Simulation summary

Sb_B in AgBC₄N₄ (silver tetracyanoborate) in P-43m, no. 215 (1 in every 4 substituted) was studied in HSE06, where its calculated widest gap near the Fermi level equals 4.503 eV and its calculated gap between filled and empty levels equals 4.503 eV. Nᵢ× in PdPt₂Zn₃Zr₃ in P31m, no. 157 (27-atom cell, chemical potentials of the pure elements) was studied in HSE06 (remark: doubtful: it includes the strain energy of another functional's geometry), where its defect formation energy equals -0.4 eV. A (11-20) film of HfTiNi2 (about 8 Å thick (on the ordered crystal's own axes)) was studied in PBEsol, where its calculated band gap equals 0.0 eV. Cd6TeS4Se in Cm was studied in PET-OMat-S (machine-learned potential), where its shear modulus (Hill average) equals 16.09 GPa, its Young's modulus (Hill average) equals 43.36 GPa, its highest zone-centre vibration of the computed cell equals 268.6 cm⁻¹, its energy of mixing from Cd6S5Se and Cd6Te5Se in the Cm structure equals 17.17 meV/atom, its Poisson's ratio (Hill average) equals 0.348 and its longitudinal speed of sound in a polycrystal equals 3.740 km/s.